Calculated properties

r²SCAN+rVV10 predicts that the reaction [CHO2]* + MoCl5 → Cl* + [CHO2]MoCl4 at a full inhibitor layer of HCOOH (bound by HCOOH + NH2* → CHO2* + NH3; 4.3 per nm²), less one molecule per cell, on amorphous Si3N4 with surface densities of 4.3 NH2 and 4.3 NH per nm² (supercell area of 1.16 nm²) (remark: an unconfirmed saddle; one patch of a glass that a learned potential made; the slab has a lower form) has a q_B(reacting Si, TS) from Bader charge analysis of 3.15 e, a q_B(reacting O, TS) from Bader charge analysis of -1.35 e, a q_B(reacting Mo, TS) from Bader charge analysis of 2.15 e and a q_B(reacting Cl, TS) from Bader charge analysis of -0.67 e.